Simulation summary

| compound | space group | method | optical dielectric constant | ionic dielectric constant | optical index n | birefringence δ | normal-incidence reflectivity from ε_∞ | optical polarizability [Å³ per formula unit] |
|---|---|---|---|---|---|---|---|---|
| RbBrO3 | R3m | r2SCAN | 2.73 | 3.17 | 1.65 | 0.133 | 0.061 | 7.87 |